We ran ωB97M-V//PBE0-D3(BJ) on the gas-phase reaction MoCl5(PH3) → MoCl5 + PH3 (remark: this method missed its lab check) and found that its reaction Gibbs free energy at 298 K and 1 bar is 16 kJ/mol, its reaction Gibbs free energy at 500 K and 1 bar is -15 kJ/mol and its reaction Gibbs free energy at 700 K and 1 bar is -46 kJ/mol.
We ran ωB97M-V//PBE0-D3(BJ) on the gas-phase reaction [TaMe5]2 → 2 TaMe5 (remark: not checked against measurements; the dimer is a loose pair) and found that its reaction Gibbs free energy at 298 K and 1 bar is -33 kJ/mol, its reaction Gibbs free energy at 500 K and 1 bar is -70 kJ/mol and its reaction Gibbs free energy at 700 K and 1 bar is -106 kJ/mol.